Calculated properties

crystal, theory, closest F(ads)–Mo(surf) contact [angstrom], F-H bond length of the adsorbed species [angstrom]
HF on Mo(321), rev-vdW-DF2, 2.39, 0.99